DFT results

## orthorhombic Au-Al compound Au2Al(1 1 0) slab (No. 36), 9.6 Å film
AM05 results
work function: 4.34 eV

## Ir3Ni, (100) film, about 8 Å thick, with Pt for the outermost Ir
DFT (PBEsol) results
work function: 5.43 eV